DFT results

crystal & space group & case & functional & theoretical band gap [eV] \\
\hline
K4NiO4 & C2/m, No. 12 & on the lattice of Rb4NiO4 & hybrid DFT (HSE06) & 1.42 \\
YScTi2V2Ir4 & C222 & -4.5% biaxial strain in the (001) plane, other dimensions held & hybrid DFT (HSE06) & 0.00 \\
Ca2MgSe3 & Immm & - & DFT-PBEsol & 2.12 \\
CdZn4SeTe4 & Cm & - & HSE06@PBE & 1.08 \\